Q: What does r²SCAN give for an O atom (bonded to 2 Ga and 1 Zn; 3.53 Å from the defect) at interstitial H (charge -1; as a hydroxyl; nearest metals Ga at 2.4 Å, Zn at 2.5 Å, Zn at 2.5 Å, In at 2.6 Å and In at 3.1 Å) in amorphous InGaZnO4 of low density (5.24 g/cm³) (remark: such values missed their lab check; a learned potential made the glass; metals trap two of the electrons, and in HSE06 such forms are almost never as stable as charge +1; includes a lasting rearrangement of the glass)?
A: The quadrupole coupling C_Q of ¹⁷O is 4.57 MHz and the field-gradient asymmetry η is 0.71.

Task: estimate the r²SCAN result for an O atom (bonded to 2 In and 2 Zn; 2.88 Å from the defect) at interstitial H (charge +1; as a hydroxyl; nearest metals Zn at 2.4 Å, Zn at 2.6 Å, Zn at 2.9 Å, In at 2.9 Å and In at 3.4 Å) in amorphous InGaZnO_x (In/Ga/Zn molar ratio 1/1/2) (remark: such values missed their lab check; a learned potential made the glass; the sign means little, as η is near 1).
Answer: quadrupole coupling C_Q of ¹⁷O -1.75 MHz and field-gradient asymmetry η 0.92

Q: What does r²SCAN give for an O atom (bonded to 2 In, 1 Ga and 1 Zn; 2.77 Å from the defect) at an O vacancy holding one H (charge -1; as H on metal; the missing O was bonded to 1 In and 2 Ga; nearest metals Zn at 1.7 Å, In at 1.8 Å, In at 2.3 Å, In at 2.4 Å and Ga at 3.5 Å) in amorphous InGaZnO_x (In/Ga/Zn molar ratio 4/1/1) (remark: such values missed their lab check; a learned potential made the glass; metals trap two of the electrons, and in HSE06 such forms are almost never as stable as charge +1)?
A: The quadrupole coupling C_Q of ¹⁷O is 3.20 MHz and the field-gradient asymmetry η is 0.63.

Task: estimate the LAK on r2SCAN geometries result for an O atom (bonded to 3 In and 1 Zn; 2.47 Å from the defect) at an O vacancy holding one H (charge +1; as H on metal; the missing O was bonded to 3 In and 1 Zn; nearest metals In at 1.9 Å, In at 2.5 Å, Zn at 2.6 Å, In at 2.7 Å and In at 3.3 Å) in amorphous InGaZnO_x (In/Ga/Zn molar ratio 2/1/1) (remark: such values missed their lab check; a learned potential made the glass; includes a lasting rearrangement of the glass).
Answer: quadrupole coupling C_Q of ¹⁷O -3.43 MHz